DFT results

tetragonal Cs$_2$MoF$_5$ [#123], biaxial ε$_∥$ = -1.5%, (001) plane; PET-OMat-S (machine-learned potential) (remark: not the ground state); total energy per atom referenced to zero strain 1.185 meV/atom; half-trace of the in-plane stress tensor (compression negative) -0.529 GPa
trigonal W$_2$Mo$_2$S$_7$Se [#156], biaxial ε$_∥$ = +1.5%, (0001) plane; r²SCAN+D3(BJ); total energy per atom referenced to zero strain 7.291 meV/atom; half-trace of the in-plane stress tensor (compression negative) 4.171 GPa
Fe2GaV [Fm-3m], -0.75% biaxial strain in the (001) plane; r²SCAN+SOC; total energy per atom referenced to zero strain 1.873 meV/atom; half-trace of the in-plane stress tensor (compression negative) -3.546 GPa
InGaAl₄P₆ [P3m1], -2% (0001) biaxial strain; r2SCAN; total energy per atom referenced to zero strain 10.47 meV/atom; half-trace of the in-plane stress tensor (compression negative) -4.041 GPa
monoclinic Ba$_3$MoO$_6$ [#12], (001) biaxial strain, ε$_∥$ = +1.5%, ε$_⊥$ = 0; PBEsol; total energy per atom referenced to zero strain 4.591 meV/atom; half-trace of the in-plane stress tensor (compression negative) 2.886 GPa
rhombohedral AgAlS$_2$ [#166], -2.4% [1$\bar{1}$00] uniaxial strain; r2SCAN; total energy per atom referenced to zero strain 3.546 meV/atom; uniaxial normal stress (compression negative) -2.307 GPa
rhombohedral Ba$_4$As$_2$HBr [#166], (0001) biaxial strain, ε$_∥$ = +3%, ε$_⊥$ = 0; PBEsol; total energy per atom referenced to zero strain 12.47 meV/atom; half-trace of the in-plane stress tensor (compression negative) 1.890 GPa
cubic InN [#216], biaxial ε$_∥$ = +1.6%, (001) plane; PBEsol; total energy per atom referenced to zero strain 2.824 meV/atom; half-trace of the in-plane stress tensor (compression negative) 1.954 GPa
rhombohedral Mg$_2$Zn$_3$Se$_4$Te [#160], -2.4% [1$\bar{1}$00] uniaxial strain; PBEsol; total energy per atom referenced to zero strain 2.674 meV/atom; uniaxial normal stress (compression negative) -1.415 GPa
rhombohedral CuGePS [#160], strained +3.38% in shear between [1$\bar{1}$00] and [11$\bar{2}$0]; PET-OMAD-S (machine-learned potential); total energy per atom referenced to zero strain 2.292 meV/atom; σ$_{shear}$ 1.217 GPa
SC16 GaAs [Pa-3], +2.25% biaxial strain in the (111) plane; HISS; total energy per atom referenced to zero strain 11.21 meV/atom; half-trace of the in-plane stress tensor (compression negative) 3.643 GPa
BaIrF6 [R-3m], -0.75% biaxial strain in the (11-20) plane; SevenNet-l3i5 (machine-learned potential); total energy per atom referenced to zero strain 0.467 meV/atom; half-trace of the in-plane stress tensor (compression negative) -0.669 GPa
tetragonal VMnGa [#107], +1.5% [001] uniaxial strain; PET-OMat-S (machine-learned potential); total energy per atom referenced to zero strain 1.104 meV/atom; uniaxial normal stress (compression negative) 1.870 GPa
monoclinic SnPbGe$_3$Si$_3$ [#6], biaxial ε$_∥$ = -0.8%, (001) plane; SevenNet-0 (machine-learned potential); total energy per atom referenced to zero strain 0.685 meV/atom; half-trace of the in-plane stress tensor (compression negative) -0.535 GPa
monoclinic ordered HfS$_{1.5}$Se$_{0.5}$ [#6], biaxial ε$_∥$ = -0.75%, (100) plane; rVV10; total energy per atom referenced to zero strain 1.275 meV/atom; half-trace of the in-plane stress tensor (compression negative) -1.170 GPa
Al4As3Sb [Pmm2], +1% biaxial strain in the (001) plane; r2SCAN; total energy per atom referenced to zero strain 1.645 meV/atom; half-trace of the in-plane stress tensor (compression negative) 1.071 GPa